According to the study of a defect (r2SCAN+rVV10, against HSE06's band edges), H_i in CaMg2S3 (P-3m1) has a defect's formation energy in mid-gap, under the growth that favours it of 2.01 eV.
At the DFT code (r2SCAN, Freysoldt) level, vacancy on a fourfold site with Zr and Mg neighbors in polar-phase HfO2 for Δμ(O) = −2 eV shows a depth of the first electron of 1.62 eV, a relaxation energy of the first electron of 1.07 eV, a correlation energy U of 0.475 eV and a binding energy of 1.46 eV.
At the VASP (r2SCAN) level, silicon containing 3×10¹³ gallium atoms/cm³ and strained by +0.1% shows a binding energy of 46.8 meV and a freeze-out temperature of 57.6 K.
At the GGA-PBE level, the (111) face of Ba2PdPt (Fm-3m) shows a surface energy of 0.48 J/m2.